Computed values

r2SCAN+rVV10 predicts that initially bare Si0.5Ge0.5(100), with buckled dimers (p(2×2)), after adsorbing 1.6 F per nm² (A = 1.23 nm² per surface cell) (remark: one random arrangement of the alloy; this method missed its lab check on level shifts) has a vacuum level offset between the modified and unmodified surfaces (modified minus unmodified), referenced to the bulk-like region of the slab of 0.35 eV.
PW6B95-D3(BJ)//ωB97X-D3(BJ) predicts that the gas-phase silylation reaction MoO2Cl2 + SiH2Cl2 → MoO2(SiHCl2)Cl + HCl (remark: not checked against measurements; a species has a lower, rearranged form) has a Δ_rH(298 K) of 112.3 kJ/mol.
optB88-vdW//rev-vdW-DF2 gives the bond scission of adsorbed CH3C(O)CHCHCHCH that gives CH2C(O)CHCHCHCH* and H* on iridium (211) (remark: not checked against measurements) a ΔE_rxn (species adsorbed separately) of -0.61 eV.
r2SCAN+rVV10 predicts that a full inhibitor layer of imidazole (bound by imidazole → imidazole*) on OH-terminated amorphous SiO2 (4.1 OH nm⁻²) (surface cell area 1.45 nm², 4.8 molecules nm⁻²) (remark: this method missed its lab check on layers' densities and losses; one patch of a glass that a learned potential made; the slab has a lower form; this layer may not form) has a total reaction energy of the layer divided by its number of molecules of -0.99 eV and a reaction energy for reinstating the most weakly bound molecule in the layer of -0.83 eV.
r2SCAN gives an In atom (neighbours O at 2.10, 2.11, 2.12, 2.16 and 2.21 Å; nearest metal Zn at 2.92 Å; 2.45 Å from the defect) at an O vacancy (charge +1; the missing O was bonded to 1 In, 2 Ga and 1 Zn; nearest metals Ga at 1.8 Å, Zn at 2.3 Å, Ga at 2.4 Å, In at 2.5 Å and Ga at 3.6 Å) in amorphous In-Ga-Zn oxide (In:Ga:Zn = 1:2:1) (remark: a learned potential made the glass; this form is never the stable one in HSE06) a s-projected atomic spin population (PAW sphere) of 0.003 electrons, a p component of the local spin magnetization in the PAW sphere of 0.002 electrons and a d contribution to the atomic spin moment inside the PAW sphere of 0.003 electrons.
harmonic transition-state theory on rev-vdW-DF2 predicts that dissociation of adsorbed SiH3Cl into SiH3* and Cl* on Si-terminated C54 TiSi2(111) (remark: this method missed its lab check on barriers; a pose with a barely broken bond is lower) has a log₁₀ of the forward rate constant k_f (s⁻¹) at 200 °C of 8.9, a log₁₀ of the forward rate constant k_f (s⁻¹) at 300 °C of 9.3 and a log₁₀ of the forward rate constant k_f (s⁻¹) at 400 °C of 9.5.
ωB97M-V//PBE0-D3(BJ) predicts that the gas-phase reaction C2H6 → C2H4 + H2 (remark: not checked against measurements) has a Δ_rH(298 K) of 142.3 kJ/mol.
PBE0-D3(BJ) predicts that the gas-phase reaction SbMeCl2 → SbCl2 + Me has a bond-breaking enthalpy at 298 K of 243.3 kJ/mol and a molar reaction entropy Δ_rS_m at 298 K and 1 bar of 152 J/(mol K).
r2SCAN with semicore states gives a Ga atom (bonded to 4 O at 1.84 to 1.94 Å) in amorphous Ga-Zn oxide (Ga:Zn = 5:1) (defect-free, quenched sample 2) (remark: such values missed their lab check; a learned potential made the glass) a ⁷¹Ga quadrupolar coupling constant C_Q of 20.5 MHz.
B3LYP-D4/C-PCM predicts that the second transition state of Si-O bond rupture in the wet etching of SiO2 by aqueous NH2O⁻ (cluster model Si(OH)F2-OSiH3) (3 further explicit waters, etchant at 1 mol/L, associative path; at this point: Si-O forms) has a Si–O distance to the leaving group of 1.695 Å, an imaginary frequency magnitude of 102 cm-1, a Si-O distance (forming bond) of 2.489 Å and an angle θ between the incipient bond and the bond to the leaving group (LG) of 178 °.
LAK + Landauer transport predicts that a junction of two bcc Mo(110) electrodes separated by B at 7.1 atoms per nm² (listed in order from bottom to top, close-packed rows aligned in plane) (remark: the same calculation in r2SCAN missed its lab check on sharp joins of pure metals; an idealized interface) has a Sharvin-corrected specific resistance of 0.380 fΩ m², a R̄ of 29.8 % and a Landauer–Büttiker conductance per unit area of 0.7838 ×10¹⁵ S/m².
transition-state theory on HSE06-D3(BJ)//r2SCAN+rVV10 gives tetrakis(dimethylamido)molybdenum adsorbed on a full inhibitor layer of (dimethylamino)trimethylsilane (bound by SiMe3(NMe2) + H* → SiC3H9* + C2H7N; 2.7 per nm²) on OH-terminated amorphous Al2O3 (7.2 OH nm⁻²) (slab cell with a surface area of 1.11 nm²) (remark: not checked against measurements; one patch of a glass that a learned potential made; the slab has a lower form; with estimated vibrations) a log10 k_des (k_des in s⁻¹) for desorption of the intact molecule at 150 °C of 11.0 and a log10 k_des (k_des in s⁻¹) for desorption of the intact molecule at 250 °C of 12.5.